Crystal & System & Functional & Remark & Result \\
\hline
OH-terminated amorphous InGaZnO$_{4}$ (6.9 OH nm⁻²) & surface O atom (bonded to H and In, and to Ga of the adsorbate; 0.1 Å above the adsorbate-free surface's top heavy atom) beside reacted GaMe3 (split into C2H6Ga (on O) and CH3 (on Ga)), 0.86 nm⁻² coverage & HSE06 ΔSCF on r²SCAN+rVV10 geometries & its lab check passed, but had no case like this; one small patch, and a learned potential made the glass; the surface is metastable, as it has a lower form; other products may be lower & BE(O 1s) relative to E$_{vac}$ of the surface prior to adsorption (single-line experimental calibration) 536.98 eV; O 1s chemical shift referenced to the substrate's own O 1s line 2.45 eV \\
CH3C(O)CHC(O)CH3(a) + O(a) → CH$_{3}$C(O)CHC(CH$_{2}$)O(a) + OH(a) on the Cu(111) slab & acac: acetylacetonate & rev-vdW-DF2 & - & C-H separation at the saddle point for the dissociating bond 1.44 angstrom; r(H···O) of the newly forming bond in the transition structure 1.20 angstrom; ν$_{imag}$ of the transition state (magnitude, slab frozen) 1132 cm^-1; net adsorbate charge at the transition state from Bader analysis -1.70 e; ΔE$_{ZPE}$‡ for the forward reaction -0.13 eV \\
short-circuited TiN(001)/BaTiO$_{3}$(001)/TiN(001) heterostructure with BaTiO$_{3}$ in the tetragonal P4mm phase & 17 cation planes thick, ending in TiO2, rock-salt TiN strained to fit the film, abrupt single-domain model, planes counted from the interface that the polarization points away from & r²SCAN+rVV10 & not checked against measurements; the electrode is strained by up to 6.1% & average Bader charge of the cations in cation plane 13 2.28 e; average Bader charge of the cations in cation plane 14 1.56 e; average Bader charge of the cations in cation plane 15 2.28 e; average Bader charge of the cations in cation plane 16 1.56 e; average Bader charge of the cations in cation plane 17 2.07 e \\
SeEt2 adsorbed on α-cristobalite SiO2(101) with 4.9 single silanols per nm² & coverage 0.61 per nm², intact & rev-vdW-DF2//r²SCAN+rVV10 & the same calculation in r2SCAN+rVV10 missed its lab check & E$_{ad}$ (negative values indicate attraction to the surface) -0.69 eV \\